## P42/mnm RuO2(100) on F-43m CdSe(110)
r²SCAN+rVV10 with HSE06 band edges results
remark: this method failed a lab check: a barrier's change between two metals on one substrate
Schottky barrier height for electrons: 0.42 eV
Schottky barrier height for holes: 0.97 eV

## VPd3/InP(110) contact
r²SCAN with HSE06 band edges results
remark: this method failed its lab check
Schottky barrier height for electrons: 0.43 eV
Schottky barrier height for holes: 0.91 eV

## TiIr/3C-SiC(110) contact
r²SCAN with HSE06 band edges results
remark: this method failed its lab check
Schottky barrier height for electrons: 1.17 eV
Schottky barrier height for holes: 1.05 eV

## NbPd3 on AlAs(001)
r²SCAN with HSE06 band edges results
remark: this method failed its lab check
Schottky barrier height for electrons: 0.94 eV
Schottky barrier height for holes: 1.06 eV

## ReSi/Si(100) contact, with segregated Ti
r²SCAN with HSE06 band edges results
remark: this method failed its lab check
Schottky barrier height for electrons: 0.67 eV
Schottky barrier height for holes: 0.45 eV

## VPt2/β-Ga2O3(010) contact
r²SCAN with HSE06 band edges results
remark: this method failed its lab check
Schottky barrier height for electrons: 0.38 eV
Schottky barrier height for holes: 3.80 eV

## α-FeSi2/diamond(100) contact
r²SCAN with HSE06 band edges results
remark: this method failed its lab check
Schottky barrier height for electrons: 4.08 eV
Schottky barrier height for holes: 1.22 eV

## monolayer InSe on Fe(110)
r²SCAN+rVV10 with HSE06 band edges results
remark: the sheet didn't stay whole; this method failed a lab check: a barrier's change between two contacts, against spectra
Schottky barrier height for electrons: 0.632 eV
Schottky barrier height for holes: 1.78 eV